RPBE//rev-vdW-DF2 run on SiClI3/Mo5Si3(110) (Si-terminated) (remark: the same calculation in rev-vdW-DF2 missed its lab check; some starts fell apart, so it may be short-lived) finished: adsorption energy E_ads (negative = bound) = -0.64 eV, formation energy relative to HCl(g), SiH4(g), HI(g) and H2(g) = -3.04 eV
LAK with a full core hole on r2SCAN geometries run on amorphous InGaZnO4 quenched at 3 K/ps, O atom (neighbours Zn at 1.88 Å (which has 4 O), Ga at 1.91 Å (5 O), In at 2.09 Å (6 O)), quenched structure 3, no defects, broadening of 1 eV, energy axis shifted so the ZnO peak matches experiment (remark: not checked against measurements; a learned potential made the glass) finished: cross section at the 1st of 2 maxima in the O K-edge NEXAFS spectrum = 0.88 Mb, X-ray absorption cross-section σ at the 2nd of 2 O K-edge peaks = 1.02 Mb